Calculated properties

Q: What does HSE06 hybrid DFT give for vanadium (V, which isn't a vacancy) on Y's site in cubic Y2O3 (Ia-3) (charge -1, spin 3/2, on the Y site with 6 O at a mean 2.28 Å, about S6 symmetry, nucleus: V with 6 O at 2.27 Å, part of the defect and with the most spin) (remark: not checked against measurements)?
A: The quadrupole coupling eQVzz/h of ⁵¹V is -0.70 MHz and the field-gradient asymmetry η is 0.00.

Q: What does HSE06 hybrid DFT give for C on Si's site next to vanadium (V, which isn't a vacancy) on Si's site in 4H-SiC (P63mc) (4H polytype, charge 0, spin 1/2, on the quasi-cubic site of Si and the quasi-cubic site of Si, about C1 symmetry, nucleus: V with 4 C at 1.96 to 1.99 Å, part of the defect and with the most spin) (remark: not checked against measurements)?
A: The quadrupole coupling eQVzz/h of ⁵¹V is 4.77 MHz and the field-gradient asymmetry η is 0.62.

Q: What does HSE06 hybrid DFT give for Si-site vanadium in beta-Si3N4 (P6_3/m) (charge -1, spin 1, about Cs symmetry, nucleus: V with 4 N at 1.88 to 1.94 Å, part of the defect and with the most spin) (remark: not checked against measurements)?
A: The quadrupole coupling eQVzz/h of ⁵¹V is 1.93 MHz and the field-gradient asymmetry η is 0.12.

Task: estimate the r²SCAN on HSE06 geometries result for Ti-site vanadium in tetragonal SrTiO3 (charge 0, spin 1/2, about C1 symmetry, nucleus: V with 6 O at 1.75 to 2.02 Å, part of the defect and with the most spin) (remark: not checked against measurements; some of the distortion may be the host's own).
Answer: quadrupole coupling eQVzz/h of ⁵¹V -3.85 MHz